S4 Sn1 Sr3 (Pmmm, no. 47)
functional: r2SCAN+rVV10
E_f: -1.96 eV atom⁻¹

Mg26 O27 Ti1 (Fm-3m, no. 225)
functional: r2SCAN
E_f: -2.94 eV atom⁻¹

La4 O13 Si4 (P-1, no. 2)
functional: r2SCAN
E_f: -3.39 eV atom⁻¹

Li1 N1 Pd2 Zr3 (Fd-3m, no. 227)
functional: r2SCAN
E_f: -0.94 eV atom⁻¹

Cu1 Hf3 S6 (P31m, no. 157)
functional: r2SCAN
E_f: -1.56 eV atom⁻¹

Ir19Al14Si28 (I4/mmm)
functional: r2SCAN
E_f: -0.62 eV atom⁻¹

Mo8 Na1 Ni7 O32 (P1, no. 1)
functional: r2SCAN
E_f: -1.84 eV atom⁻¹

Fe3 Ge2 Y1 (P6/mmm, no. 191)
functional: r2SCAN
E_f: -0.30 eV atom⁻¹